Calculated properties

## monoclinic AlZn11Sc (space group C2/m)
r2SCAN meta-GGA results
formation energy: -0.15 eV/atom

## monoclinic lithium lead iodide (space group P2_1/m), (20-1) facet
r²SCAN+rVV10 results
surface energy: 0.19 J/m2